DFT results

Within LDA, Zn substituting for Mg (10-fold site) in Mg12Sc (space group I4/mmm) (8.33% Zn) is found to have a N(E) within ~0.4 eV of E_F of 0.473 states/eV per atom. Within r2SCAN, BaVSnF6 (space group P1, no. 1) is found to have a highest spin moment of any atom of 2.633 μ_B. The (101) surface of Ti2Ge (space group I4/mcm) (11.7 Å film) was studied in SCAN+rVV10, where its work function φ equals 3.74 eV. La2Fe2CoPtB4 (space group C222, no. 21) was studied in r2SCAN, where its B_0 equals 140 GPa. The (100) surface of LaAg4Al2 (space group I4/mmm) (10.4 Å film) was studied in r2SCAN, where its surface energy σ equals 1.12 J/m2. The Pt(Pd) defect (5-fold site) in La2Pd3TiGe4 (space group C222, no. 21) (sublattice concentration 1/9) was studied in PET-OMat-S (machine-learned potential), where its substitution energy equals -0.37 eV. Within HSE06, the (0 0 1) facet of LiMgCl2Br (space group P21/m, no. 11) (9.0 Å thick layer) is found to have an average nearest-neighbor distance ⟨d_NN⟩ of 2.459 Å and a slab thickness d between the centres of the outermost atoms of 8.970 Å. Within r2SCAN, the v(P)^0 defect (site 1 of 3) in Y2RuNi3P4 (space group P-4m2, no. 115) (30 atoms per supercell, pure elements as reference) is found to have a formation energy of 0.71 eV.